{"formula": "cesium magnesium chloride Cs2MgCl4", "sg": "Pnma", "xc": "r2SCAN+rVV10", "average electron effective mass [m0]": 0.42}
{"formula": "BaAs", "sg": "P-62m", "xc": "r2SCAN+rVV10", "average electron effective mass [m0]": 0.30}
{"formula": "K2 O6 Po1 Te1", "sg": "Fm-3m", "xc": "r2SCAN", "average electron effective mass [m0]": 0.27}
{"formula": "Fr1 O6 Te1 V1", "sg": "Imma", "xc": "r2SCAN", "average electron effective mass [m0]": 2.70}
{"formula": "K4UNb3O12", "sg": "Im-3m", "xc": "r2SCAN+U", "average electron effective mass [m0]": 0.75}
{"formula": "Cs3Ga3V4O16", "sg": "P-1", "xc": "r2SCAN", "average electron effective mass [m0]": 5.10}
{"formula": "Eu1 N3 O9", "sg": "P21/c", "xc": "r2SCAN+rVV10", "average electron effective mass [m0]": 15.00}
{"formula": "C10H18N4O6", "sg": "P-1", "xc": "r2SCAN+rVV10", "average electron effective mass [m0]": 9.60}
{"formula": "Cl1 O12 P3 Sr5", "sg": "P63/m", "xc": "r2SCAN", "average electron effective mass [m0]": 0.50}
{"formula": "manganese fluoride Mn2F7", "sg": "C2/c", "xc": "r2SCAN+U+rVV10", "average electron effective mass [m0]": 0.94}
{"formula": "Cu1 Mn1 O8 Se2", "sg": "C2/m", "xc": "r2SCAN+U", "average electron effective mass [m0]": 3.40}
{"formula": "C8H12O4", "sg": "P-1", "xc": "r2SCAN+rVV10", "average electron effective mass [m0]": 5.60}